Calculated properties

PBEsol predicts that U$_3$O$_8$ [P$\bar{3}$1m, No. 162] ([1$\bar{1}$00]–[11$\bar{2}$0] shear strain: +3.6%) has a net magnetization of 0.2 μB per atom.
SOGGA predicts that PuOs2 [Fd-3m] has an elastic stiffness constant C$_{44}$ of 49.32 GPa, a largest atomic spin magnetic moment of 4.651 μ_B, a ν$_H$ of 0.425, a longitudinal wave speed c$_L$ in a polycrystal of 3.906 km/s, a transverse wave speed c$_T$ in a polycrystalline solid of 1.409 km/s and a Debye temperature from elastic constants of 184.8 K.
rev-vdW-DF2 gives NbW3S7Se [P3m1] (+1.5% biaxial strain in the (0001) plane) an average volume per atom of 19 Å^3/atom.
r2SCAN gives Sc$_3$FeSe$_6$ [R$\bar{3}$, No. 148] an average volume per atom of 24 Å^3/atom.
SCAN+rVV10 predicts that InNbBr$_5$ [Imma, No. 74] has a DOS within ~0.4 eV of E$_F$ of 0.737 states/eV per atom.
PET-OMat-S (machine-learned potential) predicts that MgHg2Zn2Te5 [C222] has a transverse wave speed c$_T$ in a polycrystalline solid of 1.651 km/s and a Debye temperature from elastic constants of 170.7 K.
vdW-DF-C09 gives Sn$_3$Hg$_3$Se$_2$Te$_4$ [Cm, No. 8] a DOS within ~0.4 eV of E$_F$ of 0.333 states/eV per atom.
LDA gives CuCoSnSe$_4$ [Imma, No. 74] (lattice parameters set to CuCoSnS$_4$ values) a theoretical E$_g$ of 0.0 eV.